Simulation summary

Task: estimate the vdW-DF2 result for MgPd6In [#123].
Answer: density of states within about 0.2 eV of the Fermi level 1.046 states/eV per atom

Task: estimate the DFT (r2SCAN) result for La2Pd5PtSi [#8] (with the lattice vectors of Y2Pd5PtSi).
Answer: density of states within about 0.2 eV of the Fermi level 0.354 states/eV per atom

Task: estimate the DFT-PBEsol result for ordered Hf0.5Ti0.5TaSi2 [#47] (with the lattice vectors of HfTiV2Si4).
Answer: density of states within about 0.2 eV of the Fermi level 0.469 states/eV per atom

Task: estimate the vdW-DF-C09 result for VCr4Mo2 [#166].
Answer: density of states within about 0.2 eV of the Fermi level 0.590 states/eV per atom